First-principles data

Dy2O2IBr in #99 | rev-vdW-DF2 (remark: 4f moments left out) | net magnetic moment per unit area of a freestanding monolayer 0 μB per nm²
ErHCl in R-3m | rev-vdW-DF2 (remark: 4f moments left out) | net magnetic moment per unit area of a freestanding monolayer 0 μB per nm²